Q: What does HSE06 on r²SCAN geometries give for an O atom (bonded to 1 Ga and 2 Zn; 2.77 Å from the defect) at an O vacancy holding two H (charge 0; as two H on metals; the missing O was bonded to 3 In and 1 Zn; nearest metals Zn at 1.9 Å, In at 2.2 Å, In at 2.2 Å, In at 2.3 Å and Ga at 3.1 Å) in non-crystalline InGaZnO$_{4}$ formed by cooling at 3 kelvin per picosecond (remark: such values missed their lab check; a learned potential made the glass)?
A: The electric quadrupole coupling constant C_Q of the O-17 nucleus is 4.98 MHz.